Calculated properties

Q: What does PET-OMAD-S (machine-learned potential) give for half-Heusler LuPtSb?
A: The bulk modulus B is 102 GPa.

Q: What does r²SCAN give for Ta2AsP (P-6m2)?
A: The bulk modulus B is 197 GPa.

Q: What does GGA-PBEsol give for cubic Sc₄NiPd₃Sb₄ (P4̄3m)?
A: The bulk modulus B is 112 GPa.

In experiments on unstrained GeTe (R3m), the bulk modulus is 49.9 GPa.
Q: What does GGA-PBEsol give for α-GeTe (R3m) (-1.2% biaxial strain in the (0001) plane)?
A: The bulk modulus B is 46 GPa.

Q: What does r²SCAN give for ZrVC2 (P4/mmm)?
A: The bulk modulus B is 252 GPa.

Experimentally, CdS (P63mc) has a bulk modulus of 62 GPa.
Task: estimate the PET-OMAD-S (machine-learned potential) result for orthorhombic CdS (Cmc2₁).
Answer: bulk modulus B 60 GPa

In the lab, SnS2 (berndtite, P-3m1) shows a bulk modulus of 29 GPa (single crystal, isothermal, linear P-V fit to 5 GPa, static compression).
Task: estimate the PBE+D3(BJ) result for 2H-SnS₂ (P3̄m1) (+1.5% biaxial strain in the (0001) plane).
Answer: bulk modulus B 33 GPa

Q: What does PET-OMat-S (machine-learned potential) give for hexagonal TiTaN₂ (P6̄m2)?
A: The bulk modulus B is 299 GPa.

Q: What does PET-MAD-S 1.6 (machine-learned potential) give for RuIrAgCu (P3m1)?
A: The bulk modulus B is 184 GPa.

Task: estimate the PET-OMAD-S (machine-learned potential) result for tetragonal ordered BeTe₀.₅Se₀.₅ (P4̄m2).
Answer: bulk modulus B 67 GPa

Q: What does GGA-PBEsol give for Cs2AgBiCl6 double perovskite (Fm-3m)?
A: The bulk modulus B is 30 GPa.

Task: estimate the PET-OMAD-S (machine-learned potential) result for trigonal K₂PdC₂ (P3̄m1).
Answer: bulk modulus B 36 GPa